quadruple perovskite PrCu3Ru4O12, (100) face, PrCu2O4 (out of PrCu3O4) termination above 2 O; DFT (r2SCAN); E_vac − E_F 4.1 eV
lanthanum silver antimonide LaAgSb2 in P4/nmm, (100) face, LaAgSb2 termination above LaAgSb2; r2SCAN+rVV10; E_vac − E_F 3.9 eV